Simulation summary

According to transition-state theory on HSE06-D3(BJ)//r2SCAN+rVV10, the reaction O-H* + HfCl4 → O-HfCl3* + HCl at a full inhibitor layer of ethanol (bound by EtOH + OH* → C2H5O* + H2O; 5.9 per nm²) on amorphous HfO$_{2}$ with 6.7 OH/nm² (1.19 nm² surface unit cell, gas-phase pressure of 10 Pa) (remark: not checked against measurements; one patch of a glass that a learned potential made; with estimated vibrations) has a log k (base 10, k in s⁻¹) for the surface reaction from the adsorbed state at 250 °C of -2.5.